Calculated properties

Q: What does rev-vdW-DF2 give for H/HfSi(210) (atomic adlayer, Si-terminated substrate, b < c < a) (surface cell area 1.07 nm²)?
A: The work function (16.8 per nm²) is 4.55 eV, the mean Bader charge per adsorbate (16.8 per nm²) is -0.53 e, the work function (20.6 per nm²) is 4.91 eV and the mean Bader charge per adsorbate (20.6 per nm²) is -0.51 e.